{"compound": "amorphous-phase InGaZnO4", "system": "O atom (bonded to 2 In, 1 Ga and 1 Zn; 3.44 Å from the defect) at interstitial H (charge +1; as a hydroxyl; nearest metals Ga at 2.3 Å, Zn at 2.6 Å, In at 2.8 Å, In at 2.9 Å and In at 3.0 Å)", "method": "LAK on r²SCAN geometries", "remark": "such values missed their lab check; a learned potential made the glass; includes a lasting rearrangement of the glass; the sign means little, as η is near 1", "¹⁷O C_Q [MHz]": 2.95}